Calculated properties

We ran r2SCAN on Cu2SiSe2Te (#44) and found that its average electron effective mass is 0.26 m_0. When In4Te2SeS (R3m) is calculated with vdW-DF-C09 (remark: doubtful: the gap is so narrow that the bands may be crossed or inverted), the calculated energy band gap is 0.02 eV. When V3NbTa (#8) (at p = 9 GPa) is calculated with PBEsol, the lowest zone-centre optic mode frequency (negative when imaginary) is 141.7 cm^-1. When Li2N3Br (P4/mbm) is calculated with mBEEF (remark: doubtful), the hole effective mass (harmonic mean over directions) is 0.995 m_0. We ran r2SCAN on SnIrMgLi (#216) and found that its crystallographic density Dx is 8.775 g/cm^3, its ⟨dNN⟩ is 2.760 Å, its lattice constant a is 6.374 Å and its mean bond length between the Ir site and its 8 nearest neighbours is 2.760 Å. When Y2PtTe (R3m) is calculated with HSE06, the N(E) within ~0.2 eV of EF is 0.239 states/eV per atom and the mean Fermi speed is 4.735 10⁵ m/s. We ran HSE06 on La3O4Br (#123) (using the Ac3O4Br cell parameters) and found that its calculated minimum direct band gap is 4.311 eV. When Cu4Zn4As3P (#107) is calculated with HSE06, the ΔHf is -0.10 eV/atom.